DFT results

PBEsol predicts that lead at the silver position in L12 AgPt3 (space group Pm-3m) (1 in 8) has a density of states within about 0.4 eV of the Fermi level of 0.866 states/eV per atom.

r²SCAN predicts that ruthenium at the vanadium position in trigonal VTi2Hf3N6 (space group P3m1) (1 in 4) has a density of states within about 0.4 eV of the Fermi level of 0.386 states/eV per atom, a spin polarisation near the Fermi level of 17.76 %, a net spin moment of the cell of 6.448 μB and a largest spin moment on one atom of 1.716 μB.

PBEsol predicts that tin at the tantalum position (6-fold site) in hexagonal Ta4ZrC3 (space group P6_3/mmc) (12.5% Sn) has a density of states within about 0.4 eV of the Fermi level of 0.531 states/eV per atom.

r²SCAN predicts that hexagonal Rh3Cr (space group P6_3/mmc) has a density of states within about 0.4 eV of the Fermi level of 1.042 states/eV per atom and a largest spin moment on one atom of 0.001 μB.

N12 gives a neutral missing magnesium atom (8-fold site) in tetragonal Rh4VMg3 (space group P4/mmm) (32-atom cell) a density of states within about 0.4 eV of the Fermi level of 0.938 states/eV per atom, a spin polarisation near the Fermi level of 7.47 %, a net spin moment of the cell of 1.062 μB and a largest spin moment on one atom of 0.247 μB.

PBEsol predicts that quadruple perovskite Mn4Cu3CaO12 (space group Im-3) has a density of states within about 0.4 eV of the Fermi level of 0.191 states/eV per atom, a spin polarisation near the Fermi level of -2.20 % and a largest spin moment on one atom of 2.279 μB.

optB88-vdW predicts that tetragonal CuRh3 (space group I4/mmm) has a density of states within about 0.4 eV of the Fermi level of 1.458 states/eV per atom.

PBEsol predicts that bromine at the tellurium position (site 1 of 2) in rhombohedral La8GeP3Te4 (space group R-3m) (1 in 8) has a density of states within about 0.4 eV of the Fermi level of 0.401 states/eV per atom.

r²SCAN gives iron at the niobium position in hexagonal niobium monosulfide (space group P-6m2) (5.56% Fe) a density of states within about 0.4 eV of the Fermi level of 0.540 states/eV per atom.

optPBE-vdW gives antimony at the tin position (next to 4 Sn and 2 Te) in tetragonal Sn3Te (space group P4/mmm) (1 in 24) a density of states within about 0.4 eV of the Fermi level of 0.454 states/eV per atom.

r²SCAN gives a neutral missing germanium atom (next to 3 Co and 6 Mn) in trigonal CoMnGe (space group P31m) (27-atom cell) (remark: doubtful: it relaxed to a cell whose proportions differ from the given one's by over 8%) a density of states within about 0.4 eV of the Fermi level of 0.254 states/eV per atom, a spin polarisation near the Fermi level of -1.82 %, a net spin moment of the cell of 42.12 μB and a largest spin moment on one atom of 3.758 μB.

optB88-vdW predicts that antimony at the germanium position in orthorhombic NiBaGe (space group Pnma) (1 in 8) has a density of states within about 0.4 eV of the Fermi level of 0.607 states/eV per atom.

PBEsol gives tetragonal NiRh2MgN (space group P4/mmm) a density of states within about 0.4 eV of the Fermi level of 0.730 states/eV per atom.

HSE06 predicts that Sc4SbS2 (space group Cmcm) has a density of states within about 0.4 eV of the Fermi level of 0.397 states/eV per atom.

HSE06 gives a neutral missing platinum atom (next to 4 Cu and 8 Pt) in orthorhombic CuPt3 (space group Cmmm) (32-atom cell) a density of states within about 0.4 eV of the Fermi level of 0.618 states/eV per atom.

TM gives a neutral Ir-on-Sc antisite (next to 8 Ru) in Sc3Ru2Ir (space group P4/mmm) (24-atom cell) a density of states within about 0.4 eV of the Fermi level of 0.570 states/eV per atom.